Computed values

Crystal	Space group	System	Method	Result
γ-MoC	-	silicon dopant on a carbon site, sublattice concentration 1/18	r2SCAN	lattice constant a 2.936 Å; lattice constant c 2.844 Å; mean distance from the doped site to its 6 nearest neighbours 2.327 Å; change in volume per atom 2.688 %
Sr$_3$Cu$_4$Al$_2$	C2/m	potassium dopant on a strontium site (15-fold site), sublattice concentration 1/9	r2SCAN	lattice constant a 11.29 Å; lattice constant b 4.345 Å; lattice constant c 8.649 Å; mean distance from the doped site to its 15 nearest neighbours 3.573 Å; change in volume per atom 0.917 %